First-principles data

crystal  space group  system  functional  remark  result
HZO (HfZrO₄)  Pc  tungsten-fluorine pair (W_Hf–F_O), polar orthorhombic phase, Hf and Zr in alternate (001) planes, charge -1, spin 1, on the O site with 2 Hf and 1 Zr at a mean 2.11 Å, about C1 symmetry, nucleus: F with 1 Zr at 2.29 Å, 1 Hf at 2.30 Å, 1 W at 2.32 Å and 2 O at 2.52 to 2.58 Å, part of the defect, 2.32 Å from the atom with the most spin  HSE06 hybrid DFT  in a test radical the isotropic part was over 25% off the all-electron value  Fermi contact hyperfine constant for ¹⁹F 38.7 MHz; axial component b of the fluorine-19 hyperfine interaction (A∥ = a_iso + 2b) 7.25 MHz
4H-silicon carbide  -  fluorine-magnesium pair (Fᵢ–Mg_Si), at a hexagonal (h) Si lattice site, total spin moment 1 μB in the -2 charge state and 0 μB in the -3 charge state  r2SCAN meta-GGA  one charge is never the lowest (negative U); the pair isn't bound at some charges; the carrier changes its orbital on the way; such barriers missed their lab check, and real ones can be far lower  electron capture barrier E_b (classical, CCD, initial charge state q = -2) 0.01 eV; electron capture barrier from Marcus theory (initial charge state -2) 0.04 eV; activation barrier for capture of a hole at charge -3, Marcus model 0.69 eV
bixbyite In2O3  Ia-3  Os on In's site, on the In site with 6 O neighbours at a mean 2.19 Å, net spin 2 μB at charge +3 and 3 μB at charge +2, in a metastable form at charge +2  HISS  such values missed their lab check  0 K emission peak width (FWHM) for capture of a CBM electron by the +3 charge state 0.56 eV
CdI2-type hafnium disulfide  -  silicon on the sulfur site (Si_S)  HSE06 hybrid DFT  a charge may not be stable  trap level E_t − E_v (0/-) 1.49 eV; trap depth E_c − E_t (0/-) 0.37 eV; trap level E_t − E_v (-/2-) 1.70 eV; trap depth E_c − E_t (-/2-) 0.16 eV
unsupported MgO(100) film (NaCl structure, Fm-3m, 7 cation layers)  -  p(3×3), clean surfaces, 1 Ba on Mg sites per 79 Å², dopants one cation layer below the surface  r2SCAN+rVV10  this method missed its lab check  E_seg for Ba from the film centre, negative if favourable -0.486 eV per Ba
gaseous SiMe(OEt)2  -  name: diethoxo(methyl)silicon  binary-encounter-Bethe (BEB) theory on G0W0 levels//ωB97X-D3(BJ)  not checked against measurements  total electron-impact ionization cross section Q_ion(8 eV) 0.0528 Å²; total electron-impact ionization cross section Q_ion(10 eV) 0.328 Å²; total electron-impact ionization cross section Q_ion(12 eV) 0.799 Å²; total electron-impact ionization cross section Q_ion(15 eV) 2.68 Å²; total electron-impact ionization cross section Q_ion(20 eV) 7.35 Å²; total electron-impact ionization cross section Q_ion(30 eV) 14.4 Å²
wurtzite indium nitride  -  cadmium on the indium site (Cd_In)  r2SCAN meta-GGA  -  unpaired electron number in the q = 0 state 1; unpaired electron number in the q = -1 state 0.0
gas-phase reaction HfCpCl3 → HfCl3 + Cp  -  -  a collision-limit estimate on r2SCAN-D4//PBE0-D3(BJ) with Lindemann falloff  not checked against measurements  decadic logarithm of the maximum rate coefficient in s⁻¹ at 300 °C in 100 Pa of N₂ -18.2
monoclinic zirconia  P2₁/c  nitrogen-aluminum pair (N_O–Al_Zr), charge +3, at a 3-fold site of O, C1 symmetry, local vibrational mode: the highest of 2, mainly a stretch of O-N  r2SCAN meta-GGA  -  KE(defect N)/KE(mode) 0.57; squared amplitude of the normalised mass-weighted eigenvector on one O atom at a distance of 1.30 Å from the defect N 0.37; squared amplitude of the normalised mass-weighted eigenvector on one O atom at a distance of 1.36 Å from the defect N 0.05
interstitial O in a-InGaZnO₄ at a reduced density of 5.53 g/cm³  -  mean over sites, Fermi level at the conduction band minimum, against ½O₂  HSE06 (relaxed in HSE06)  a learned potential made the glass; not checked against measurements, and a related check on crystals missed  E_f (q = -1) -0.06 eV; E_f (q = -2) -1.46 eV
Sn(C₂H₅)₂Cl₂···Zn(C₂H₅)Cl product complex formed by gas-phase ligand exchange between Sn(C₂H₅)Cl₃ and Zn(C₂H₅)₂  -  multiplicity = 1  ωB97X-D3(BJ)  -  entropy with respect to the infinitely separated reactants (298 K, 1 bar) -181.7 J/(mol K); length of the additional Cl-Zn bond between the two reactants 2.48 Å; Mayer bond index of the additional Cl–Zn bond joining the two reactants 0.36; Hirshfeld fragment charge (first reactant) -0.20 e
interstitial-type O defect near the boundary of non-crystalline ZrO₂ on non-crystalline Al₂O₃  -  interface 1, 5.3 Å into a-ZrO₂, charge +2: bonded to 1 O + 2 Zr, charge -2: bonded to 3 Zr  HSE06 hybrid DFT  one site in one model; the defect moves or rebonds away from this site; this method missed its lab check  effective electron correlation energy, U_eff, of the defect in charge state +1 0.85 eV
HfO2  Pca21  C on O's site, on the O site with 4 Hf neighbours at a mean 2.18 Å, net spin 1 μB at charge -1 and 0 μB at charge -2  DD-r2SCAN  -  mass-weighted structural difference ΔQ = (Σ m_i ΔR_i²)^½ between charge states -1 and -2 3.02 amu^½ Å; maximum atomic displacement between charge states -1 and -2 0.11 Å
alpha-Al2O3  R-3c  Mo on Al's site, net spin 0 μB at charge -3 and 1 μB at charge -4, in a metastable form at charge -3  HSE06 hybrid DFT  a lower electronic state was found; an unsure charge correction  trap level E_t − E_v (3-/4-) 6.43 eV; trap depth E_c − E_t (3-/4-) 1.68 eV
gas-phase dissociation Sb(OH)(OiPr)2 → Sb(OiPr)2 + OH  -  -  PBE0-D3(BJ)//ωB97X-D3(BJ)  not checked against measurements  dissociation energy at 0 K 3.71 eV
bare Al(111) surface  -  reaction SiH2Cl2 → SiH2Cl* + Cl* (dissociative adsorption), in-plane supercell area 1.10 nm²  transition-state theory on r2SCAN+rVV10  this method missed its lab check on barriers; a higher saddle may lie on the way; a lower path may exist  decadic logarithm of the rate per available site in 1/s, from the gas phase over the barrier, at 1 Torr and 100 °C -3.3; decadic logarithm of the rate per available site in 1/s, from the gas phase over the barrier, at 1 Torr and 200 °C -2.3; decadic logarithm of the rate per available site in 1/s, from the gas phase over the barrier, at 1 Torr and 300 °C -1.5; decadic logarithm of the rate per available site in 1/s, from the gas phase over the barrier, at 1 Torr and 400 °C -1.0; log10[k(100 °C)/s⁻¹], starting from the adsorbed state -1.4; log10[k(200 °C)/s⁻¹], starting from the adsorbed state 1.6